Computed values

At the DFT-HSE06 level, Mo2BeZnN4 (space group P3m1, #156) shows a theoretical E_g of 1.01 eV.

According to r2SCAN+U, by a search for non-collinear orders, Ca2Cu3Mn3Tc8O24 (space group Pm-3) has a total magnetic moment allowing for noncollinear order of 8.48 μB per formula unit.

At the r2SCAN+rVV10 level, a (221) slab of AlCdSbSe (space group Cc, #9) shows a surface energy of 0.60 J m⁻².

At the DFT-r2SCAN level, Sr5P2O2 (space group Pbcm, #57) shows an average volume per atom of 26.0 Å³ per atom.